Calculated properties

We ran r²SCAN on HSE06 geometries on the point defect Sr<sub>Al</sub> in wurtzite aluminum nitride (#186) (charge +1, spin 1, about Cs symmetry, nucleus: N with 4 Al at 1.85 to 1.90 Å, 2.78 Å from the atom with the most spin, mean of 2 alike) (remark: in a test radical the isotropic part was over 25% off the all-electron value) and found that its isotropic ¹⁴N hyperfine coupling a is 2.27 MHz and its axial ¹⁴N hyperfine coupling b (A∥ = a + 2b) is 1.71 MHz.